H penetration into stepped Ir(211), most weakly bound H of a 15.1 atoms/nm² adlayer (11 per cell), others left on the surface, from its most stable surface site to the most stable site up to 2.15 Å deep, no tunneling by rev-vdW-DF2 + harmonic transition-state theory (remark: not checked against measurements; a lower route may have been missed) → log₁₀ k (T = 200 °C, k in s⁻¹) -1.6, log₁₀ k (T = 300 °C, k in s⁻¹) 1.0, log₁₀ k (T = 400 °C, k in s⁻¹) 2.8